DFT results

1. reaction IrF6* → IrF5* + F* on Si-terminated IrSi(011) (axes b < a < c) precovered with 7.6 Cl per nm², supercell area of 1.57 nm²: rev-vdW-DF2 (remark: this method missed its lab check on clean surfaces' barriers; the barrier may be too high, as the path starts above the reactants' lowest state; the layer rearranges into a higher form than its reference, and a lower one may exist; any barrier to entering the layer is left out; the saddle is mainly another motion than the bond's breaking) energy of the transition state relative to the gas-phase reactant -2.07 eV
2. elementary step CH3CH2OH* → CH3CHOH* + H* on CH2CHCHCH2-covered Ru(0001) with 2.0 preadsorbed CH2CHCHCH2 per nm², supercell area of 1.02 nm²: rev-vdW-DF2 (remark: this method missed its lab check on clean surfaces' barriers; any barrier to entering the layer is left out) energy of the transition state relative to the gas-phase reactant 0.10 eV